DFT results

| crystal | symmetry | case | theory | remark | highest Γ-point phonon frequency [1/cm] |
|---|---|---|---|---|---|
| ordered Ba0.5Ca0.5TiO3 | No. 160 | - | rigid-ion Morse (force field) | doubtful; without LO-TO splitting | 848 |
| hcp Cu | No. 194 | uniaxial strain ∥ [11-20]: +1% | GFN1-xTB (tight binding) | without LO-TO splitting | 149 |